Simulation summary

compound  symmetry  system  functional  remark  result
Ti4RhCo  P4/mmm  Co(Ti)^{0} defect (next to 4 Co, 1 Rh and 9 Ti), 24-atom cell  r2SCAN  -  electronic density of states near the Fermi level (within about 0.4 eV) 0.770 states/eV per atom; spin polarization near the Fermi level 10.21 %; maximum local spin moment 1.922 μ_B
ordered InP0.5As0.5  P-6m2  -  PBEsol+D3(BJ)  -  electronic density of states near the Fermi level (within about 0.2 eV) 0.362 states/eV per atom; average electron speed at the Fermi level 7.320 10⁵ m/s
LaAgO  P4/nmm  Pb(Ag) defect, 1 in 8  OFR2  -  computed electronic gap between occupied and empty levels 0.000 eV
LaIrAl3  I4mm  (100) surface, 4.3 Å film  HSE06  doubtful: it includes the strain energy of another functional's geometry  E_surf 1.35 J/m2
NaGe6  Cmcm  -  r2SCAN  -  bulk modulus B0 54 GPa
YZr2Ni9  R-3m  -  SevenNet-l3i5 (machine-learned potential)  -  VRH shear modulus G 55.57 GPa; polycrystalline Young's modulus (Hill) 150.3 GPa; elastic stiffness constant C11 249.2 GPa; elastic stiffness constant C12 135.4 GPa; elastic stiffness constant C13 124.2 GPa; elastic stiffness constant C33 261.0 GPa
Ti2NbMoC4  R-3m  (11-20)-oriented surface, 4.6 Å film  HISS  doubtful: it includes the strain energy of another functional's geometry  E_surf 3.76 J/m2
TiTaIr2Co4  P4mm  Fe(Ir) defect, 1 in 8  PBEsol  -  ΔE_sub 0.61 eV
BaAu2SnS4  I222  -  r2SCAN  -  mean atomic volume 26.8 Å^3/atom
ordered Rb2S0.5Se0.5  R-3m  (11-20)-oriented surface, 11.0 Å film  HSE06  -  average nearest-neighbor distance 3.320 Å; extent of the slab's atomic coordinates along the surface normal 8.482 Å; shortest interatomic contact 3.249 Å
ScTaO4  Cmmm  -  MS-PBEl  -  mean atomic volume 12.2 Å^3/atom
Li7AuN2  Cmmm  Si substituting for N, 1 in 12  optB86b-vdW  doubtful: the moment doesn't fit the electron count, so bands are partly filled on this k-mesh  cell spin magnetic moment 0.625 μ_B; maximum local spin moment 0.043 μ_B